Simulation summary

compound  space group  case  method  remark  result  experiment
BPS₄  I-4  -  GGA-PBEsol  -  bulk modulus 39 GPa  -
alpha-TiBr₃  -  atomically thin sheet, 1 layer  r²SCAN  -  largest spin moment on one atom 0.920 μB  -
(100)-oriented NiCu₂ surface  Immm  5.0 Å film  r²SCAN  doubtful: it includes the strain energy of another functional's geometry  surface energy 2.1 J/m²  -
Bi₂P₂S₃  C2/m  -  GGA-PBE  doubtful: the cells may differ in a second way, such as a distortion that only some of them made, so their differences needn't come from the stated change  density of states within about 0.4 eV of the Fermi level 0.298 states/eV per atom  -
MnP  Pnma  (100) surface, 7.7 Å film  GGA-PBE  -  magnetic moment 1.0 μB per atom  -
HfAgGa₂  P4/mmm  -  GGA-PBE  -  density of states within about 0.4 eV of the Fermi level 0.356 states/eV per atom  -
(010)-oriented Pb₆S₅Se surface  C2/m  18.9 Å film  GGA-PBE  -  electron affinity 3.9 eV  -
MnSb  P6₃/mmc  -  r²SCAN  -  density of states within about 0.4 eV of the Fermi level 0.419 states/eV per atom; spin polarisation near the Fermi level 6.41 %; largest spin moment on one atom 3.459 μB  ordered moment = 3.3 μB (powder, for Mn, 293 K, form factor extrapolated to H = 0, neutron diffraction)